| crystal | system | functional | remark | result |
|---|---|---|---|---|
| 3-atom zinc cluster on an unsupported MoS<sub>2</sub> monolayer with one out of 16 upper-layer S atoms missing | adsorbed without reacting with the surface | r2SCAN+rVV10 | this method missed its lab check; only one of the forms has an atom in the vacancy; the flat form isn't level | heaped or upright minus flat-lying energy difference -1.25 eV |
| a single Bi adatom on monolayer 1T-ZrS2 | - | rev-vdW-DF2 | the same calculation in r2SCAN+rVV10 missed its lab check on metal adatoms | E<sub>ad</sub>, free-atom reference (negative for exothermic adsorption) -1.068 eV |
| zinc-blende Si<sub>0.5</sub>Ge<sub>0.5</sub> | P<sub>Si</sub>–Vac<sub>Ge</sub>, chemically ordered alloy, total spin moment of 1 μ_B in the 0 charge state and 0 μ_B in the -1 charge state | hybrid DFT (HSE06) | the same atoms are lower as another defect; such values missed their lab check | reorganisation energy λ for q = 0, starting at the q = -1 equilibrium geometry 0.18 eV; HR factor, q = 0, starting at the q = -1 geometry 14; 1D effective phonon energy ħΩ, charge 0, 0/-1 CCD 13 meV; reorganisation energy λ for q = -1, starting at the q = 0 equilibrium geometry 0.39 eV; HR factor, q = -1, starting at the q = 0 geometry 23; 1D effective phonon energy ħΩ, charge -1, 0/-1 CCD 17 meV |
| initially bare tetragonal SrTiO3(001), TiO2-ended, after replacing 9.9 O per nm² by S | 1.21 nm² cell | rev-vdW-DF2//r2SCAN+rVV10 | a rebuilt layer, which a real surface needn't reach | ΔV<sub>vac</sub> relative to the unmodified surface, referenced to the bulk-like potential in the slab interior 0.77 eV |
| the gas-phase dissociative electron attachment e⁻ + AlCl2(NHtBu) → AlCl(NHtBu) + Cl⁻ | - | CCSD(T)//ωB97X-D3(BJ) | not checked against measurements | minimum energy thermochemically required for the reaction at 0 K 1.55 eV |
| pristine (111) facet of Rh | ordered monolayer of the carboxylic acid C3H6O2 (R-COOH → RCOO* + ½ H2, R = ethyl), coverage 4.6 molecules nm⁻², 2 per surface cell | optB88-vdW on rev-vdW-DF2 geometries | not checked against measurements | reaction energy per molecule relative to the uncoated surface and gas-phase molecules (negative = favorable) -1.20 eV |
| amorphous In-Zn mixed oxide with a molar In-to-Zn ratio of 1:1 | O atom (bonded to 2 In and 2 Zn; 2.79 Å from the defect) at interstitial H (charge -1; as H on metal; nearest metals Zn at 1.7 Å, Zn at 1.7 Å, Zn at 2.1 Å, In at 3.4 Å and Zn at 3.5 Å) | HSE06 on r2SCAN geometries | such values missed their lab check; a learned potential made the glass; usually not the lowest form at this charge; includes a lasting rearrangement of the glass | nuclear quadrupole coupling constant C_Q of ¹⁷O 3.51 MHz |
| alpha-gallium(III) nitride | Mn<sub>Ga</sub>–Sn<sub>Ga</sub>, charge 0, spin 5/2, about C1 symmetry, nucleus: N with 2 Ga at 1.92 to 1.93 Å, 1 Sn at 2.00 Å and 1 Mn at 2.09 Å, 2.09 Å from the atom with the most spin | PBEsol on HSE06 geometries | - | ¹⁴N isotropic hyperfine coupling constant 2.08 MHz; ¹⁴N anisotropic hyperfine constant b (A∥ = a + 2b) 0.41 MHz; ¹⁴N nuclear quadrupole coupling constant -1.61 MHz; atomic spin population (Voronoi partitioning) 0.090 electrons |